Computed values

yttrium atom replacing molybdenum in a free-standing 2H-MoS₂ monolayer; rev-vdW-DF2 (remark: such values missed their lab check); transition level above valence band (+1/0): -0.15 eV; transition level below conduction band (+1/0): 1.88 eV; transition level relative to the vacuum level (+1/0): -6.31 eV; transition level above valence band (0/-1): 0.65 eV; transition level below conduction band (0/-1): 1.07 eV; transition level relative to the vacuum level (0/-1): -5.51 eV
zincblende GaAs, Ir_Ga; G0W0@r²SCAN + r²SCAN relaxation energies (remark: spin-orbit coupling matters here, and is left out; less sure for a partly filled d or f shell; a charge may not be stable; not converged with the cell's size; not checked against measurements); transition level above valence band (+2/+1): 0.14 eV